trisodium oxybromide (Na3OBr) in Pm-3m | r2SCAN+rVV10 | computed Kane parameter Ep for the transition across the lowest direct bandgap 3.46 eV | computed offset of the absorption edge above Eg 0.02 eV
sodium stannite (Na2SnO2) in Pbca | r2SCAN+rVV10 | computed Kane parameter Ep for the transition across the lowest direct bandgap 0.00 eV
Nb3TeBr7 in P3m1 | r2SCAN+rVV10 | computed Kane parameter Ep for the transition across the lowest direct bandgap 0.07 eV
SrCuTeF in P4/nmm | r2SCAN+rVV10 | computed Kane parameter Ep for the transition across the lowest direct bandgap 0.00 eV
CsSb3Te2 in Cm | r2SCAN+rVV10 | computed Kane parameter Ep for the transition across the lowest direct bandgap 2.02 eV
Li2TiS3 in Fddd | r2SCAN+rVV10 | computed Kane parameter Ep for the transition across the lowest direct bandgap 0.00 eV | computed offset of the absorption edge above Eg 0.34 eV
CdSiSe2S in C2/m | r²SCAN | computed Kane parameter Ep for the transition across the lowest direct bandgap 0.00 eV
cubic vacancy-ordered double perovskite rubidium hexaiodostannate(IV) | r2SCAN+rVV10 | computed Kane parameter Ep for the transition across the lowest direct bandgap 0.00 eV
1T-zirconium(IV) selenide | r²SCAN | computed Kane parameter Ep for the transition across the lowest direct bandgap 2.69 eV | computed offset of the absorption edge above Eg 0.67 eV
SnNbCl7 in Cm | r2SCAN+rVV10 | computed Kane parameter Ep for the transition across the lowest direct bandgap 1.24 eV
CaZnTi2O6 in P42/nmc | r²SCAN | computed Kane parameter Ep for the transition across the lowest direct bandgap 0.00 eV
Rb2ZnO2 in I4/mmm, gap: HSE06, wavelength: 291, thickness: 500 | r2SCAN+rVV10 | computed Kane parameter Ep for the transition across the lowest direct bandgap 0.00 eV
BaZnAsH in P3m1 | r²SCAN | computed Kane parameter Ep for the transition across the lowest direct bandgap 0.54 eV | computed offset of the absorption edge above Eg 0.19 eV
BaNb2O4 in Pbcm, gap: HSE06, wavelength: 589, thickness: 500 | r²SCAN | computed Kane parameter Ep for the transition across the lowest direct bandgap 0.52 eV
Hg2Mo2O7 in P-1 | r²SCAN | computed Kane parameter Ep for the transition across the lowest direct bandgap 0.00 eV
AsPSe3 in P3 | r2SCAN+rVV10 | computed Kane parameter Ep for the transition across the lowest direct bandgap 0.44 eV
niobium(V) oxytriiodide (NbOI3) in C2 | r²SCAN | computed Kane parameter Ep for the transition across the lowest direct bandgap 0.01 eV
α-tellurium(IV) oxide in P41212 | r²SCAN | computed Kane parameter Ep for the transition across the lowest direct bandgap 0.55 eV
dilead trioxide (Pb2O3) in R-3 | r²SCAN | computed Kane parameter Ep for the transition across the lowest direct bandgap 1.42 eV | computed offset of the absorption edge above Eg 0.36 eV
NbOBr2 in P-1, gap: HSE06, wavelength: 473, thickness: 500 | r2SCAN+D4 | computed Kane parameter Ep for the transition across the lowest direct bandgap 0.07 eV
NaHg2InO4 in C2/m | r2SCAN+rVV10 | computed Kane parameter Ep for the transition across the lowest direct bandgap 0.00 eV
RbBa2SbS5 in I4/mcm | r²SCAN | computed Kane parameter Ep for the transition across the lowest direct bandgap 0.00 eV
HgNbO3 in P21/c | r²SCAN | computed Kane parameter Ep for the transition across the lowest direct bandgap 0.04 eV
HfZrO2Se2 in R3 | r²SCAN | computed Kane parameter Ep for the transition across the lowest direct bandgap 0.03 eV